Rh(100) with one Rh atom 3.7 Å below the surface replaced by Ru was studied in RPBE on rescaled rev-vdW-DF2 geometries (remark: the same calculation in rev-vdW-DF2 missed its lab check on pure metals), where its substitutional formation energy E_form (Ru supplied by solid ruthenium, Rh removed to solid rhodium) equals 0.07 eV. Within transition-state theory on rev-vdW-DF2//r2SCAN+rVV10, the reaction O-H* + Si2Cl6 → O-SiCl3* + SiHCl3 on a-SiO2 with an OH site density of 4.1 sites/nm² (1.45 nm² periodic slab, gas held at 10 Pa) (remark: this method missed its lab check on sticking probabilities; a lower path may exist; one patch of a glass that a learned potential made; the slab has a lower form; with estimated vibrations) is found to have a log k (base 10, k in s⁻¹) for the surface reaction from the adsorbed state at 250 °C of -4.0. Within PBEsol on rescaled r2SCAN geometries, a self-supporting film (orientation (100), thickness 3.07 nm) of orthorhombic NiSi [Pnma] (slab of 48 atomic layers cleaved to leave Si 0.87 Å above the underlying Ni plane on each face) is found to have a density of states at the Fermi level of 0.333 states/(eV atom). Within r2SCAN-D4//ωB97X-D3(BJ), the gas-phase ion-pair formation e⁻ + Si(OH)3(OEt) → Si(OH)2(OEt)⁺ + OH⁻ + e⁻ (remark: not checked against measurements) is found to have a 0 K thermochemical threshold energy of 10.49 eV. Within optB88-vdW//rev-vdW-DF2, atomic Rh adsorbed on Si-terminated RhSi(011) (MnP structure type, axes b < a < c) (cell cross-section 1.58 nm^2) (remark: not checked against measurements) is found to have a mean formation energy per adsorbate at 0.6 per nm², against Rh(s) of 0.65 eV. An ordered monolayer of the alcohol C8H18O (R-OH → RO* + H*, R = octyl, H* on a surface anion) on (001) face of bare monoclinic HfO2 was studied in rev-vdW-DF2 (remark: not checked against measurements; a small difference, which magnifies errors), where its differential reaction energy per molecule from 2.53 to 3.79 molecules/nm² (negative = favorable) equals -2.5 eV. Within DFT-HSE06, the Sb–Cl complex (Sb_{Si}–Cl_{i}) in c-Si (spin magnetic moments of 1 and 0 μB in charge states +1 and 0, respectively, metastable in charge state 0) (remark: one charge is never the lowest (negative U); the pair isn't bound at some charges; one vibration describes it poorly; such barriers missed their lab check, and real ones can be far lower) is found to have an Eb (Marcus), electron capture, q = +1 of 0.01 eV. Pt6 cluster on Pt(111) (lowest-lying isomer found, unreacted with the support) was studied in DFT-PBEsol (remark: the same calculation in r2SCAN+rVV10 missed its lab check; a larger cell may hold a lower, longer shape), where its cluster binding energy per atom vs. separated adatoms on the surface (positive = bound) equals 0.68 eV, its energy cost of splitting off one atom as an isolated adatom equals 1.21 eV, its E/atom above the bulk metal equals 0.74 eV, its energy required to break up into separate 4- and 2-atom clusters on the surface equals 1.83 eV and its energy required to break up into separate 3- and 3-atom clusters on the surface equals 1.58 eV. Within rev-vdW-DF2, SiCH2CHCH2* → CH2CHCH2* + Si* on the Co/Si-terminated CoSi(100) surface (remark: not checked against measurements) is found to have a ΔE_rxn (species adsorbed separately) of 0.04 eV. A Zn atom (bonded to 3 O; to 4 O without the defect; 3.18 Å from the defect) at an O vacancy holding two H (charge +2; as one H on metal and a hydroxyl; the missing O was bonded to 1 In, 1 Ga and 1 Zn; nearest metals Zn at 1.7 Å, Ga at 2.0 Å, In at 2.8 Å, Zn at 3.3 Å and Zn at 3.3 Å) in amorphous In-Ga-Zn-O (In:Ga:Zn = 5:1:6) was studied in DFT-r2SCAN (remark: not checked against measurements; a learned potential made the glass; without the cell's charged background, about 0.2 eV higher per unit of positive charge; with the core hole its sign may differ), where its Zn 1s BE shift (initial state only) vs. mean Zn BE of the defect-free film equals 0.65 eV and its initial-state ΔBE(Zn 1s) vs. the same atom without the defect equals 0.22 eV. Within DFT-r2SCAN, a Zn atom (neighbours O at 1.94, 1.95 and 2.03 Å; H at 1.61 Å; nearest metal Ga at 3.05 Å; 1.61 Å from the defect) at an O vacancy holding one H (charge +1; as H on metal; the missing O was bonded to 2 Ga and 1 Zn; nearest metals Zn at 1.9 Å, Ga at 2.1 Å, Ga at 2.2 Å, Ga at 3.2 Å and Zn at 3.2 Å) in amorphous Ga-Zn oxide (Ga:Zn = 1:1) (remark: such values missed their lab check; a learned potential made the glass) is found to have a ⁶⁷Zn quadrupole coupling C_Q (eQV_zz/h) of -17.4 MHz and an EFG tensor asymmetry of 0.82. The 99 O atoms in amorphous In-Ga-Zn oxide (In:Ga:Zn = 2:1:1) (defect-free, quenched sample 1) was studied in LAK on r2SCAN geometries (remark: such values missed their lab check; a learned potential made the glass), where its all-site mean magnitude of C_Q (e²qQ/h) for ¹⁷O equals 3.32 MHz, its average absolute ¹⁷O NQCC (C_Q) across the 51 sites bonded to 3 metal cations equals 4.13 MHz and its average absolute ¹⁷O NQCC (C_Q) across the 48 sites bonded to 4 metal cations equals 2.46 MHz.